Simulation summary

With r2SCAN+rVV10, we obtain for the etch step (*O)2SiF2 + HF(g) + NH3(g) → (*O)SiF3 + *OH + NH3(g) (HF breaking the Si-O back bond, with NH3 as the proton's relay; once the site has reacted with 1 HF) on hydroxylated low-cristobalite SiO<sub>2</sub>(101) with 4.9 non-geminal silanols per nm² (1.63 nm² surface cell) (remark: a proton is already shared or passed in the adsorbed state) a zero-point-energy correction to the reactant co-adsorption energy before reaction of 0.26 eV.